Calculations on Sr2MgPd4In3 in P-4m2 with r²SCAN yield a formation energy of -0.7 eV atom⁻¹. Calculations on Cr2V4S9 in C2/c with r²SCAN yield a formation energy of -1.1 eV atom⁻¹. Calculations on Mn2Co2Ir2GaSi in P-4m2 with r²SCAN yield a formation energy of -0.5 eV atom⁻¹. Calculations on TlVSbI6 in P312 with r²SCAN+U+rVV10 yield a formation energy of -0.5 eV atom⁻¹. Calculations on CrGe2F6 in C2/c with r²SCAN+U+rVV10 yield a formation energy of -2.3 eV atom⁻¹. With r²SCAN, we obtain for VMnFeAl in F-43m a formation energy of -0.3 eV atom⁻¹. With r²SCAN, we obtain for Zr12PtIn3 in P4/mmm a formation energy of -0.3 eV atom⁻¹. Calculations on CaYPd2P2 in P-3m1 with r²SCAN yield a formation energy of -1.3 eV atom⁻¹. With r²SCAN, we obtain for Hf4PSe5 in C2/m a formation energy of -1.5 eV atom⁻¹. With r²SCAN, we obtain for Ca2YPaN4 in P2/m a formation energy of -1.7 eV atom⁻¹. Calculations on SrMgF4 (strontium magnesium fluoride) in Cmc21 with r²SCAN yield a formation energy of -4.0 eV atom⁻¹. With r²SCAN+U, we obtain for KSrTiF6 in Imma a formation energy of -3.7 eV atom⁻¹.